Simulation summary

We ran DFT (PBEsol) on the neutral point defect v$_{Ba}$ (site 1 of 2) in monoclinic AgBa$_4$Ge (C2/c) (supercell size: 24 atoms) and found that its average outward relaxation of the first-neighbor shell around the defect is 0.534 Å and its maximum change in position of a host atom is 1.386 Å.